Within r2SCAN, ScPtGa4 [Cmcm, orthorhombic] is found to have an elastic constant C44 of 40.3 GPa, an elastic constant C55 of 52.0 GPa and an elastic constant C66 of 30.7 GPa.

Within r2SCAN, MnAl2 [C2/c, monoclinic] is found to have an elastic constant C44 of 44.5 GPa, an elastic constant C55 of 73.2 GPa, an elastic constant C66 of 78.2 GPa, an elastic constant C15 of 10.3 GPa, an elastic constant C25 of -15.7 GPa and an elastic constant C35 of -11.4 GPa.

Sr3P3N7 [P2/c] was studied in r2SCAN, where its elastic constant C46 equals -11.9 GPa.

Ti2NbC2 [C2/c, monoclinic] was studied in r2SCAN, where its elastic constant C46 equals 22.9 GPa.

Mg2Ir5B2As [P4/mbm, tetragonal] was studied in r2SCAN, where its elastic constant C11 equals 356 GPa, its elastic constant C12 equals 163 GPa, its elastic constant C13 equals 160 GPa, its elastic constant C33 equals 401 GPa, its elastic constant C44 equals 85.2 GPa and its elastic constant C66 equals 113 GPa.

Within r2SCAN+rVV10, C26H22N4O10Zn2 [P-1, triclinic] is found to have an elastic constant C24 of -0.8 GPa, an elastic constant C25 of 0.3 GPa, an elastic constant C26 of -3.2 GPa, an elastic constant C34 of -12.1 GPa, an elastic constant C35 of -0.8 GPa and an elastic constant C36 of 5.2 GPa.

Within r2SCAN, Fe3Rh3Pt2 [Pmmm] is found to have an elastic constant C44 of 128 GPa, an elastic constant C55 of 139 GPa and an elastic constant C66 of 151 GPa.

PtSnO4 [Cmmm, orthorhombic] was studied in r2SCAN, where its elastic constant C11 equals 524 GPa, its elastic constant C12 equals 31.4 GPa, its elastic constant C13 equals 141 GPa, its elastic constant C22 equals 406 GPa, its elastic constant C23 equals 154 GPa and its elastic constant C33 equals 494 GPa.

Within r2SCAN+rVV10, Cs3RuO3 [Cmcm, orthorhombic] is found to have an elastic constant C44 of 10.0 GPa, an elastic constant C55 of 8.7 GPa and an elastic constant C66 of 6.6 GPa.

Ba3Ge2N2 [P21/m] was studied in r2SCAN+rVV10, where its elastic constant C44 equals 25.1 GPa, its elastic constant C55 equals 25.7 GPa, its elastic constant C66 equals 15.0 GPa, its elastic constant C15 equals -3.6 GPa, its elastic constant C25 equals -2.5 GPa and its elastic constant C35 equals -1.7 GPa.

Within r2SCAN, CaCrAl11 [C2/m, monoclinic] is found to have an elastic constant C11 of 158 GPa, an elastic constant C12 of 40.0 GPa, an elastic constant C13 of 43.1 GPa, an elastic constant C22 of 154 GPa, an elastic constant C23 of 57.4 GPa and an elastic constant C33 of 122 GPa.

BaCuPd2F8 [P-1, triclinic] was studied in r2SCAN, where its elastic constant C45 equals 0.9 GPa, its elastic constant C46 equals -6.4 GPa and its elastic constant C56 equals -3.7 GPa.

Ca6Zn16N [Im-3m, cubic] was studied in r2SCAN, where its elastic constant C11 equals 85.3 GPa, its elastic constant C12 equals 54.5 GPa and its elastic constant C44 equals 47.7 GPa.

Within r2SCAN, YRh3Si7 [R-3c, rhombohedral] is found to have an elastic constant C11 of 311 GPa, an elastic constant C12 of 95.6 GPa, an elastic constant C13 of 95.7 GPa, an elastic constant C33 of 305 GPa, an elastic constant C44 of 117 GPa and an elastic constant C14 of -6.1 GPa.

Within r2SCAN, Sc4CoRu2In [R-3m, rhombohedral] is found to have an elastic constant C11 of 172 GPa, an elastic constant C12 of 91.5 GPa, an elastic constant C13 of 82.2 GPa, an elastic constant C33 of 182 GPa, an elastic constant C44 of 43.3 GPa and an elastic constant C14 of -8.4 GPa.

MgRhAl4 [Pmma] was studied in r2SCAN, where its elastic constant C44 equals 49.2 GPa, its elastic constant C55 equals 56.2 GPa and its elastic constant C66 equals 68.8 GPa.